Simulation summary

We ran HSE06 hybrid DFT on tetragonal titanium platinum silicide (Ti3Pt2Si) in P4/mmm (remark: without LO-TO splitting) and found that its top zone-centre optical mode is 365 cm⁻¹.
When tetragonal Hf-Zr-Pb compound HfZrPb in P4/nmm is calculated with DFT (PBEsol) (remark: without LO-TO splitting), the top zone-centre optical mode is 183 cm⁻¹.